- CaPt4Ag (F-43m), neutral Pt vacancy, 24-atom cell: r2SCAN density of states within about 0.4 eV of the Fermi energy 0.522 states/eV per atom
- monoclinic VWGe₄ (C2/m): PET-MAD-S 1.6 (machine-learned potential) bulk modulus K 156 GPa
- monoclinic Zr₄SnSiGe₂ (Cm): r2SCAN formation energy -0.78 eV per atom
- monoclinic AgPd₂AuO₄ (P2/m): PBEsol density of states within about 0.4 eV of the Fermi energy 0.278 states/eV per atom
- trigonal SrCaZn₂Sn₂ (P3m1), (112̄0) surface, 9.3 Å slab: vdW-DF2 (remark: doubtful) workfunction 3.08 eV
- KAgF₅, (100)-oriented film, thickness ≈ 13 Å, indices referred to the ordered cell, Br substituted for the outermost F: HISS density of states within about 0.2 eV of the Fermi energy 0.129 states/eV per atom
- SiGeO4 (Cmmm), V substituting for Si, 1 in 4: r2SCAN net μ_spin per cell 1 Bohr magnetons, highest spin magnetic moment among all atomic sites 1.009 Bohr magnetons
- tetragonal MgLa₂N₂ (I4/mmm), Cd_Mg, 1 out of 5: r2SCAN a-axis lattice constant 3.749 Å, lattice parameter c 13.90 Å, average of the 2 shortest interatomic distances from the doping site 2.502 Å, change in average atomic volume 0.169 %
- hexagonal Ta₂CN (P6̄m2): r2SCAN density of states within about 0.2 eV of the Fermi energy 0.498 states/eV per atom, average vF 4.016 10⁵ m/s
- thortveitite-type scandium digermanate, (110) surface, 10.3 Å slab: r2SCAN+D3(BJ)-ATM electron affinity χ 2.84 eV
- tetragonal SrNi₂Ge₂ (I4/mmm): HSE06 density of states within about 0.2 eV of the Fermi energy 0.451 states/eV per atom
- LaScAgGa (F-43m), (110) surface, 12.6 Å film: HSE06 calculated Eg 0.00 eV
- CdHg2Se2Te (Cm), S substituting for Te, 1 in 6: HSE06 calculated max. energy gap near EF 0.417 eV, calculated HOMO-LUMO gap 0.417 eV
- orthorhombic NiPd₃Cu₂Sn₂ (Pmmm): PBEsol cell volume per atom 14.5 Å³ per atom
- ScSi (Pnma), (001) surface, 7.9 Å film: HSE06 (remark: doubtful: it includes the strain energy of another functional's geometry) surface energy per unit area 1.88 J/m^2
- monoclinic Sr₂CaIn₂As₄ (C2/m), (010) surface, 8.5 Å slab: WC electron affinity χ 3.32 eV
- Sc2SbSe (P-6m2), (11-20) surface, 5.9 Å film: mBEEF (remark: doubtful: it includes the strain energy of another functional's geometry) surface energy per unit area 0.97 J/m^2
- tetragonal CoAgAl₂ (I4̄m2), Mn_Co, 1 out of 9: r2SCAN density of states within about 0.4 eV of the Fermi energy 0.407 states/eV per atom, spin polarisation near the Fermi level -10.23 %, net μ_spin per cell 3.507 Bohr magnetons, highest spin magnetic moment among all atomic sites 3.228 Bohr magnetons
- trigonal IrGe₄ (P3₁21), Pd_Ge (site 1 of 3), 1 out of 24: MACE-MPA-0 (machine-learned potential) ΔE_sub -0.27 eV
- AsP (C2/m), sheet, 3 layers: rVV10 cleaving energy 0.45 J/m^2
- Zr2AlSi2 (Immm), (100) surface, 7.7 Å film: r2SCAN density of states within about 0.2 eV of the Fermi energy 0.496 states/eV per atom
- IrRh2Co4 (C2/m), (100) surface, 8.5 Å film: HSE12s (remark: doubtful) workfunction 4.26 eV
- In2Al2P3As (Cm), neutral Al vacancy (next to 4 P), 32-atom cell: HSE06 calculated max. energy gap near EF 1.817 eV, calculated HOMO-LUMO gap 0.000 eV
- tetragonal BaSrCa₄P₂Sb₂ (I4mm): PBEsol largest normal-mode wavenumber at the simulation cell's Brillouin-zone center 339.0 cm-1, BaCa₂PSb–SrCa₂PSb mixing energy (P4mm endmembers as reference) 5.046 meV per atom